When WV in Fd-3m is calculated with PBEsol, the N(E) within ~0.2 eV of EF is 0.882 states/eV per atom, the avg. Fermi velocity vF is 5.211 10⁵ m/s, the polycrystalline shear modulus in the Voigt-Reuss-Hill approximation is 73.02 GPa, the E_Hill is 200.3 GPa, the elastic modulus C11 is 393.4 GPa and the elastic modulus C12 is 193.9 GPa. When Ti2SSeTe2 in P3m1 is calculated with LDA, the N(E) within ~0.2 eV of EF is 0.470 states/eV per atom.